First-principles data

BaCuZnGe<sub>2</sub> [#119]
functional: HSE12
V/N: 20.9 Å3/atom

Tl<sub>4</sub>HClBr<sub>2</sub> [#10]
functional: DFT (LDA)
ΔH<sub>f</sub>: -0.59 eV atom⁻¹

Al<sub>2</sub>SSe<sub>2</sub> [#109]
functional: SevenNet-0 (machine-learned potential)
V/N: 27.9 Å3/atom

Al1 H1 O5 Te1 [C2/c]
functional: hybrid DFT (HSE06)
theoretical bandgap energy: 3.63 eV